First-principles data

According to LAK on r²SCAN geometries, selenium-doped GaAlAs2 (P-4m2) containing 3.4×10²⁰ cm⁻³ of substitutional Se_As (1.56% of that sublattice) (long-range-ordered alloy, regularly spaced neutral dopants, constrained to the pristine r2SCAN cell, no SO coupling) (remark: not checked against measurements) has a dopant scattering potential for electrons (rms matrix element times cell volume, between states 1.11 Å⁻¹ apart and 0.00 eV from the band edge) of 98 eV Å³.
According to HSE06, a Cu atom occupying a La lattice site (Cu(La)) in hexagonal lanthanum oxide (charge -1, spin 1/2, about Cs symmetry, nucleus: La with 7 O at 2.36 to 2.82 Å, 4.03 Å from the atom with the most spin, mean of 2 alike) (remark: hardly checked against measurements for such a metal; the isotropic part lacks core polarization) has an isotropic ¹³⁹La hyperfine coupling a of 9.39 MHz and an axial ¹³⁹La hyperfine coupling b (A∥ = a + 2b) of 1.87 MHz.
At the r²SCAN level, the B-vacancy pair (B(Si)–V(O)) in orthorhombic disilicon dinitride oxide (Si2N2O) (Cmc21, orthorhombic) (charge-state-specific ground-state geometry) (remark: not checked against measurements) shows a transition level above valence band (0/-1) of 3.28 eV, a pressure coefficient of the transition level's height above the valence band (0/-1) of 9 meV/GPa and a pressure coefficient of the transition level's depth below the conduction band (0/-1) of 58 meV/GPa.
At the r²SCAN on HSE06 geometries level, the Al-Ga pair (Al(Si)–Ga(Si)) in alpha-quartz silica (P3221, trigonal) (charge -1, spin 1/2, about C1 symmetry, nucleus: O with 1 Si at 1.58 Å and 1 Al at 1.71 Å, 2.71 Å from the atom with the most spin) (remark: in a test radical the isotropic part was over 25% off the all-electron value) shows an isotropic ¹⁷O hyperfine coupling a of -12.2 MHz and an axial ¹⁷O hyperfine coupling b (A∥ = a + 2b) of -10.1 MHz.
According to r²SCAN, the S PKA in tungsten disulfide (WS2) (2H, bonded to 3 W, 150-atom periodic cell, 0 K, lattice optimised with r2SCAN+rVV10, four-index PKA direction [-1 0.04 0.96 0.42], 4° from the closest bond, path 0.2 Å from the W atom lying 2.4 Å ahead, ER = 17.2 eV (single run)) (remark: not checked against measurements) has an energy stored in the relaxed damage of 6.59 eV.
At the r²SCAN+rVV10 level, initially clean Mo(100) after adsorption of 15.2 Br atoms per nm² (0.79 nm² slab cell) (remark: a rebuilt layer, which a real surface needn't reach; r2SCAN+rVV10's magnetism here may be an artefact; this method missed its lab check on level shifts) shows a work function of 5.87 eV and a change in work function from the unmodified surface of 1.71 eV.
At the r²SCAN level, a Ga atom (bonded to 4 O; 3.56 Å from the defect) at an O vacancy holding two H (charge +2; as one H on metal and a hydroxyl; the missing O was bonded to 1 In and 2 Ga; nearest metals Ga at 1.9 Å, In at 1.9 Å, Ga at 3.1 Å, Ga at 3.2 Å and Ga at 3.6 Å) in amorphous In-Ga-Zn oxide (In:Ga:Zn = 2:3:1) (remark: not checked against measurements; a learned potential made the glass; includes a lasting rearrangement of the glass; without the cell's charged background, about 0.2 eV higher per unit of positive charge; with the core hole its sign may differ) shows an initial-state Ga 1s binding-energy shift (relative to its element's mean in the defect-free film) of 0.47 eV and an initial-state Ga 1s binding-energy shift (relative to the same atom without the defect) of 0.14 eV.
At the r²SCAN+rVV10 level, the band of the Si-Si stretch of Si bonded to two Si (mixed with the motion of the slab's own bonds; one mode per cell) at the reacting site after the step SiH2* → Si* + H2(g) (bridging the two atoms of one dimer (Si and Si)) on otherwise clean Si(001)-(2×1) surface (2.4 nm² per periodic cell) (remark: not checked against measurements; the product may have lower forms) shows an infrared intensity (per cell, field normal to the surface) of 0.4 km/mol.
At the r²SCAN ΔSCF level, a metal with a share of the trapped electrons at an O vacancy (charge 0) in low-density amorphous InGaZnO4 (5.53 g/cm³) (remark: not checked against measurements; a learned potential made the glass; some sites may ionize in a larger cell; some sites include a lasting rearrangement of the glass) shows a core-level In 3d binding-energy shift (relative to its element's mean in the defect-free film, highest of 26 sites where that is In) of 0.56 eV, a scatter (1σ) of the core-level In 3d binding-energy shift (over 26 sites where that is In) of 0.33 eV and a core-level In 3d binding-energy shift (relative to its element's mean in the defect-free film, mean over the 3 sites where it's bonded to 5 O) of -0.29 eV.
At the r²SCAN with HSE06 band edges + a polaron self-interaction correction level, Zr on In's site in InAl3P4 (P-43m) (an ordered alloy) (remark: this method missed its lab check on levels) shows a zero phonon line (hole capture at charge 0) of 1.65 eV, a relaxation energy (hole capture at charge 0) of 0.13 eV and an emission width at 300 K (hole capture at charge 0) of 0.19 eV.
According to BEEF-vdW on rev-vdW-DF2 geometries, an ordered monolayer of the phosphonic acid C11H23O3P (R-PO(OH)2 → RPO3H* + H*, R = undec-10-enyl, H* on a surface anion) on bare ZnO(10-10) in the wurtzite structure (2-molecule cell, 3.98 molecules/nm²) (remark: not checked against measurements; a proton has passed between the heads, so the equation gives their average form) has a reaction energy per molecule (from the uncoated surface and the gas, negative if favourable) of -3.12 eV.
According to HSE06 ΔSCF on r²SCAN+rVV10 geometries, a C atom (bonded to 2 H and C, and to Si of the surface) of intact adsorbed C2H4 on pristine β-Si3N4(0001) (surface coverage 0.67 nm⁻²) (remark: not checked against measurements; the surface is metastable, as it has a lower form) has a core-level C 1s binding-energy shift (relative to C bonded to 2 H and C in gaseous C2H4) of -1.44 eV.
At the HSE06 level, Hf on Al's site next to Zn on Al's site in wurtzite AlN (P63mc) (charge +1, spin 1/2, about Cs symmetry, nucleus: Al with 4 N at 1.89 to 1.90 Å, 2.89 Å from the atom with the most spin) shows a quadrupole coupling eQVzz/h of ²⁷Al of 1.41 MHz, a field-gradient asymmetry η of 0.17, a net spin on the atom (in its Voronoi cell) of -0.003 electrons, a net s spin on the atom (in its PAW sphere) of 0.001 electrons, a net p spin on the atom (in its PAW sphere) of -0.001 electrons and a net d spin on the atom (in its PAW sphere) of -0.001 electrons.
According to r²SCAN+rVV10, the reaction In(OH)2* + F* → In vacancy + InF(OH)2(g) at a top In atom (originally bonded to 6 F) on InF3(01-12) (1.17 nm² cell) (remark: not checked against measurements) has a desorption energy of the etch product of 5.35 eV.
At the r²SCAN on HSE06 geometries level, the La-vacancy pair (La(Zr)–V(O)) in monoclinic zirconia (charge 0, spin 1/2, on the O site with 3 Zr at a mean 2.09 Å, about C1 symmetry, nucleus: O with 4 Zr at 2.16 to 2.31 Å, 5.65 Å from the atom with the most spin) (remark: in a test radical the isotropic part was over 25% off the all-electron value) shows an isotropic ¹⁷O hyperfine coupling a of -19.3 MHz and an axial ¹⁷O hyperfine coupling b (A∥ = a + 2b) of -1.98 MHz.
According to LAK with a full core hole on r²SCAN geometries, an O atom (neighbours Ga at 1.84 Å (which has 4 O), Zn at 1.87 Å (4 O), In at 2.19 Å (6 O); 2.65 Å from the defect) at an O vacancy (charge +2; the missing O was bonded to 2 In and 1 Zn; nearest metals In at 2.3 Å, In at 2.5 Å, Zn at 2.8 Å, Ga at 2.9 Å and Ga at 3.0 Å) in amorphous In-Ga-Zn oxide (In:Ga:Zn = 2:1:3) (1 eV broadening, energy scale calibrated to ZnO's measured peak) (remark: such values missed their lab check; a learned potential made the glass) has an onset of the O K-edge absorption (where the cross-section reaches 0.25 Mb) of 531.89 eV, a centroid of the O K-edge absorption (over 528 to 548 eV) of 538.45 eV, a peak energy of the O K-edge absorption (1st of 2 peaks) of 534.2 eV and a peak energy of the O K-edge absorption (2nd of 2 peaks) of 545.1 eV.
At the rev-vdW-DF2 level, the O2 adsorbate on Ir(211) precovered with ethylcyclopentadienyl at an areal density of 1.6 nm⁻² (slab cell with a surface area of 1.82 nm²) (remark: an adsorbed state may be short-lived; only a state on top of the layer, and a chemisorbed one may have been missed; it may split as it lands) shows a O-O bond length within the adsorbate of 1.24 Å.
According to ωB97M-V//ωB97X-D3(BJ), the gas-phase dissociative ionization e⁻ + Te(NMe2)2 → Te(NMe2) + NMe2⁺ (rearranged) + 2 e⁻ (remark: not checked against measurements) has a thermochemical threshold energy at 0 K of 7.49 eV.
According to HSE06, the Ge-Li pair (Ge(Ga)–Li(Ga)) in wurtzite gallium nitride (charge +1, spin 1, about C1 symmetry, nucleus: N with 3 Ga at 1.95 to 1.96 Å and 1 Li at 2.22 Å, 3.54 Å from the atom with the most spin) has a principal ¹⁴N hyperfine value (smallest in size) of -4.94 MHz, a principal ¹⁴N hyperfine value (middle in size) of -5.27 MHz, a principal ¹⁴N hyperfine value (largest in size) of 48.1 MHz and a core-polarization part of the isotropic ¹⁴N hyperfine coupling of -18.0 MHz.
At the RPBE level, cubic cobalt aluminide (CoAl) (Pm-3m, cubic) ((111) biaxial tension, equal in-plane strains, zero out-of-plane normal stress) shows a mean in-plane true stress (at 0.8% biaxial strain) of 3.06 GPa, a mean in-plane true stress (at 2% biaxial strain) of 7.24 GPa, a mean in-plane true stress (at 4% biaxial strain) of 13.3 GPa, a mean in-plane true stress (at 6% biaxial strain) of 18.2 GPa, a mean in-plane true stress (at 8% biaxial strain) of 22.1 GPa and a mean in-plane true stress (at 10% biaxial strain) of 25.1 GPa.
According to r²SCAN+rVV10 with HSE06 band edges, a Na atom occupying a Sb lattice site (Na(Sb)) in orthorhombic antimony trisulfide (4c site, 6-fold coordinated by sulfur, average site–S distance 2.84 Å) (remark: a lower state may be missing) has a transition level above valence band (0/-2) of 0.54 eV and a transition level below conduction band (0/-2) of 1.29 eV.
According to r²SCAN+rVV10 on rescaled PBEsol geometries, atomic F_ads on the (111) face of cubic cobalt (Co) (Fm-3m, cubic) (vicinal (332) face without reconstruction, 11.3 Å terraces separated by close-packed B ledges (triangular microfacets), one F per 7.3 Å of ledge, occupying an fcc hollow at the centre of the terrace and bonding to 3 terrace Co) (remark: not checked against measurements) has an energy relative to its best terrace site of 0.17 eV.
According to r²SCAN+rVV10, (Sr, Ge)-codoped w-AlN with Sr on 8.33% and Ge on 8.33% of cation sites (zero stress, one Al40Sr4Ge4N48 SQS supercell, best unconstrained minimum-energy path found for switching 48 f.u.) has a volume per cation site (at the transition state) of 22.57 Å³, a c/a ratio (at the transition state) of 1.612 and a computed band gap (at the transition state) of 2.4 eV.
According to transition-state theory on RPBE with r²SCAN+rVV10's prefactor, N/W(100) (single adatom) (remark: the same calculation in r2SCAN+rVV10 missed its lab check on barriers; probably depends on the cell's size) has a rate per path of hopping in the easiest direction (25 °C) of 4900 s⁻¹, a rate per path of hopping in the easiest direction (100 °C) of 330000 s⁻¹, a rate per path of hopping in the easiest direction (250 °C) of 3.9e+07 s⁻¹ and a rate per path of hopping in the easiest direction (400 °C) of 5.6e+08 s⁻¹.
According to PBEsol, lithium-doped cubic rocksalt Zn0.67Mg0.33O (4.17% of cation sites) with a compensating oxygen deficiency of 2.08% of the O sites (zero external stress, random alloy modelled by one Zn30Mg16Li2O47 SQS) (remark: the same calculation in r2SCAN+rVV10 missed its lab check) has an energy relative to the wurtzite phase of 39.9 meV per formula unit.
At the r²SCAN level, the Al-N pair (Al(Ge)–N(Ge)) in diamond-cubic germanium (at the measured lattice, charge 0, C3v symmetry, atom: the defect's Al, with 1 N and 3 Ge as neighbours) shows an on-site force constant (stiffest axis, with all other atoms held) of 10.3 eV/Å², an on-site force constant (middle axis, with all other atoms held) of 9.22 eV/Å² and an on-site force constant (softest axis, with all other atoms held) of 9.21 eV/Å².
At the PBEsol on rescaled r²SCAN geometries level, decohesion at a (10-10) layer of interstitial oxygen atoms in hexagonal tantalum nitride (TaN) (P-6m2, hexagonal) (WC-type, 1/4 O per primitive surface cell (2.95 per nm²), neutral, cleavage plane between layers spaced 1.70 Å, one side N-terminated, the other Ta-terminated) (remark: not checked against measurements; may be of another magnetic state) shows a change in the rigid work of separation per O atom (from the pure crystal's) of -2.56 eV, a peak traction (in rigid separation, estimated at r2SCAN's peak opening) of 53.0 GPa and a relative change in the peak traction (from the pure crystal's, estimated at r2SCAN's peak opening) of -15.9 %.
At the r²SCAN + transition-state theory with a kT/h prefactor level, a Si dangling bond (backed by three Si, a centre of the Pb family) near the interface of SiO2 on Si(001) (model 2) (1.1 Å into the Si from interface 1, total charge +1, reaction: Si-H → bare Si + H in a nearby bond) (remark: one path at one site in one model; the same calculation in HSE06 missed its lab check) shows a log10 of the zero-point-corrected reverse rate per second (at 125 °C) of 4.9 and a log10 of the zero-point-corrected reverse rate per second (at 400 °C) of 8.4.
According to PBEsol on r²SCAN+rVV10 geometries, a freestanding (011)-oriented HfO2 thin film 8 cation layers thick, cut from the ferroelectric orthorhombic Pca2_1 phase (polar along c, each face carrying 4 H2O per 37 Å² surface cell) (remark: the same calculation in r2SCAN+rVV10 missed its lab check; includes the effect of the field from its faces' net charge; the bare film is only metastable) has an energy change from the bare film (per H2O taken up, negative if favorable) of -1.257 eV.
According to DD-RSH-CAM, a Ru atom occupying a Zn lattice site (Ru(Zn)) in cubic ordered Mg0.25Zn0.75Se (P-43m, cubic) (chemically ordered alloy) has a distance from the Ru atom to its nearest neighbour, Se (charge -1) of 2.55 Å and a displacement of the Ru atom from the lattice site (charge -1) of 0.00 Å.
According to r²SCAN, an O atom (bonded to 1 In and 2 Ga; 3.51 Å from the defect) at an O vacancy holding one H (charge +1; as H on metal; the missing O was bonded to 1 In and 2 Ga; nearest metals Ga at 1.7 Å, In at 2.0 Å, Ga at 2.6 Å, Ga at 3.3 Å and In at 3.4 Å) in amorphous InGaO_x (In/Ga = 1/2) (remark: such values missed their lab check; a learned potential made the glass) has a quadrupole coupling C_Q of ¹⁷O of 5.32 MHz and a field-gradient asymmetry η of 0.47.
According to DD-PBE0 on HSE06 geometries, Si on Hf's site next to interstitial O in HfZrO4 (Pc) (polar orthorhombic phase, Hf and Zr in alternate (001) planes, charge +1, spin 1/2, about C1 symmetry, nucleus: Zr with 7 O at 2.03 to 2.31 Å, 2.91 Å from the atom with the most spin) (remark: this charge is never the stable one) has a quadrupole coupling eQVzz/h of ⁹¹Zr of -45.2 MHz and a net spin on the atom (in its Voronoi cell) of 0.002 electrons.